DFT results

ε-Cu3Sn (100) in Pmmn, 8.5 Å film / r²SCAN / density of states within about 0.2 eV of the Fermi level 0.255 states/eV per atom